Computed values

- zinc blende BeSe: HSE06 with spin-orbit coupling where it matters, at 300 K HSE06 hole DOS mass 0.90 m_0
- MgBeS2 (I-42d): HSE06 with spin-orbit coupling where it matters, at 300 K HSE06 hole DOS mass 1.27 m_0
- SrGa2As2 (P2/m), carriers: holes: HSE06 with spin-orbit coupling where it matters, at 300 K HSE06 hole DOS mass 0.52 m_0
- CdInSbTe (Pmn21), carriers: holes: HSE06 with spin-orbit coupling where it matters, at 300 K HSE06 hole DOS mass 0.34 m_0
- ZrCuSiAs-type LaZnAsO: HSE06 with spin-orbit coupling where it matters, at 300 K HSE06 hole DOS mass 0.60 m_0
- Ag2InGaSeS3 (P1): HSE06 with spin-orbit coupling where it matters, at 300 K HSE06 hole DOS mass 0.98 m_0
- Ag2CdGeTe3Se (Cm): HSE06 with spin-orbit coupling where it matters, at 300 K HSE06 hole DOS mass 0.36 m_0
- Cd4ZnS5 (R3m): HSE06 with spin-orbit coupling where it matters, at 300 K HSE06 hole DOS mass 1.21 m_0
- stannite CuZn2InSe4: HSE06 with spin-orbit coupling where it matters, at 300 K HSE06 hole DOS mass 0.66 m_0
- Pb2SeS (R-3m): HSE06 with spin-orbit coupling where it matters, at 300 K HSE06 hole DOS mass 0.15 m_0
- chalcopyrite AgGaSe2 (I-42d): HSE06 with spin-orbit coupling where it matters, at 300 K HSE06 hole DOS mass 0.62 m_0
- Ag2SnTe2Se (Cmc21): HSE06 with spin-orbit coupling where it matters, at 300 K HSE06 hole DOS mass 0.67 m_0